Calculated properties

RS-DDH gives CsKZn₂P₂ [P3̄m1, No. 164] a calculated band gap of 1.30 eV.

HSE06 gives In₂Al₂PSb₃ [P4̄m2, No. 115] a calculated band gap of 1.08 eV.